Computed values

Crystal	Symmetry	Case	Theory	Result
ZrTi4Se10	P-3m1	-	rev-vdW-DF2	density of states within about 0.4 eV of the Fermi level 0.384 states/eV per atom
orthorhombic As4 Cd2 Ge1 Sn1	Ama2	-	r2SCAN	density of states within about 0.4 eV of the Fermi level 0.185 states/eV per atom
triclinic Ag1 Br12 Sb2	P-1	-	HSE06+D3(BJ)	density of states within about 0.4 eV of the Fermi level 0.225 states/eV per atom
KV2S2O	P4/mmm	-	r2SCAN	density of states within about 0.4 eV of the Fermi level 0.294 states/eV per atom; shear modulus (Hill average) 34.10 GPa; Young's modulus (Hill average) 86.19 GPa; largest spin moment on one atom 1.708 μB; Poisson's ratio (Hill average) 0.264
monoclinic Ni3 W1	P2_1/m	in the TaNi3 lattice	PBEsol	density of states within about 0.4 eV of the Fermi level 0.717 states/eV per atom
monoclinic Ag2 Au9 Co1	C2/m	-	mBEEF	density of states within about 0.4 eV of the Fermi level 0.347 states/eV per atom; spin polarisation near the Fermi level -25.66 %; largest spin moment on one atom 2.169 μB
monoclinic C6 Hf1 Mo2 Ti4 Zr1	Pm	-	HSE06	density of states within about 0.4 eV of the Fermi level 0.266 states/eV per atom; spin polarisation near the Fermi level -10.76 %; largest spin moment on one atom 0.561 μB
orthorhombic Al4 Rh5 Ti3	Pmm2	in the Ti3Co5Al4 lattice	BEEF-vdW	density of states within about 0.4 eV of the Fermi level 0.557 states/eV per atom